DFT results

the TS for B penetration into the Al/Ru-terminated RuAl(110) surface (θ_B = 1.3 atoms/nm², between the lowest surface minimum and the lowest subsurface minimum at depth ≤ 2.15 Å) was studied in rev-vdW-DF2, where its vibrational frequency of B in the fixed host (lower of two modes across the path) equals 579 cm⁻¹ and its vibrational frequency of B in the fixed host (higher of two modes across the path) equals 705 cm⁻¹.